DFT results

Calculations on tetragonal NaBaN [#107] with DFT-PBEsol yield a lowest optical phonon at the zone centre (negative if imaginary) of -154.1 cm⁻¹.